{"formula": "clean Ru(0001) surface", "case": "C atom (in C14H18Ru; bonded to 3 C) of reacted Ru(EtCp)2 (rearranged), adsorbed at an areal density of 0.99/nm²", "xc": "r²SCAN on r²SCAN+rVV10 geometries", "remark": "other products may be lower", "Bader effective charge of carbon in the ground state [e]": -0.12, "final-state partial charge on C from Bader analysis, including the charge of the core hole [e]": -1.19, "gain in QTAIM electron population of the adsorbate due to the core hole (exaggerates the charge transfer)": 0.88}
{"formula": "α-cristobalite SiO2(101) with 4.9 single silanols per nm²", "case": "C atom (in C5H15N2O3Sn; bonded to 3 H and O) of the adsorbed product of the step O-SnMe(NMe2)2* + O3 → O-Sn(NMe2)2(OOOMe)* (earlier: SnMe(NMe2)3 binds at O-H and loses NMe2 as HNMe2), coverage 0.61 per nm²", "xc": "r²SCAN on r²SCAN+rVV10 geometries", "remark": "the product may have lower forms", "Bader effective charge of carbon in the ground state [e]": 0.45, "final-state partial charge on C from Bader analysis, including the charge of the core hole [e]": -0.62, "gain in QTAIM electron population of the adsorbate due to the core hole (exaggerates the charge transfer)": 0.06}
{"formula": "hydroxylated (0001) surface of hexagonal La2O3 with 10.0 OH groups per nm²", "case": "C atom (in C5H7O2; bonded to H and 2 C) of reacted acetylacetone (enol) (split into C5H7O2 (on La) and H (on O)), adsorbed at an areal density of 0.83/nm²", "xc": "r²SCAN on r²SCAN+rVV10 geometries", "remark": "one of several forms of this termination; the surface is metastable, as it has a lower form; other products may be lower", "Bader effective charge of carbon in the ground state [e]": 0.00}
{"formula": "TiN", "sg": "Fm-3m", "case": "cleavage through a sheet of interstitial C in the (100) plane, 2.79 C per nm² or 1 per 4 primitive cells of the plane, neutral cell, cut between atomic planes 2.12 Å apart, with Ti and N outermost on both sides, with C in the crystal before cleaving", "xc": "r²SCAN", "C Bader charge [e]": -0.40, "nearest C–N separation [angstrom]": 1.266, "length increase ΔL perpendicular to the sheet [angstrom]": 0.38}
{"formula": "β-Si3N4 (0001) with surface densities of 6.0 nm⁻² for NH2 and 6.0 nm⁻² for NH", "case": "C atom (in a molecule with no bond to the surface; bonded to 2 H and 2 C; one of 2 alike) of intact adsorbed BuOH, adsorbed at an areal density of 0.67/nm²", "xc": "r²SCAN on r²SCAN+rVV10 geometries", "Bader effective charge of carbon in the ground state [e]": 0.02, "final-state partial charge on C from Bader analysis, including the charge of the core hole [e]": -1.07, "gain in QTAIM electron population of the adsorbate due to the core hole (exaggerates the charge transfer)": 0.06, "range of initial-state C 1s core-level shifts among like atoms (max − min) [eV]": 0.14}